LAK ΔSCF on r2SCAN geometries run on amorphous HfO₂ film with TiN(001) top and bottom electrodes and 5.2 × 10¹⁴ cm⁻² of extra oxygen, Ti atom (bonded to 5 N at 1.96 to 2.13 Å and 1 O at 2.24 Å; bonded to the added O; 2.0 Å into the electrode from the electrode's outer plane) at O on N's site (4.3 Å into the electrode from the electrode's outer plane) in a stack (remark: atoms' shifts narrowly missed their lab check; one small model of the interface; the stack has a lower, rebuilt form) finished: defect-induced shift in the Ti 2p binding energy of the same atom = 0.16 eV